Calculated properties

MACE-MPA-0 (machine-learned potential) gives NiRuMo (C2/m, No. 12) a wavenumber of the lowest-lying optical phonon at the Brillouin zone centre (negative if imaginary) of 82.61 cm-1.
GGA-PBE gives W₂TaTi (Cmm2, No. 35) a wavenumber of the lowest-lying optical phonon at the Brillouin zone centre (negative if imaginary) of 72.66 cm-1.
PET-OMat-S (machine-learned potential) gives CuInSe2 (R3m) a wavenumber of the lowest-lying optical phonon at the Brillouin zone centre (negative if imaginary) of 35.88 cm-1.
GGA-PBEsol gives VAlC₂ (P6₃mc, No. 186) a wavenumber of the lowest-lying optical phonon at the Brillouin zone centre (negative if imaginary) of 116.9 cm-1.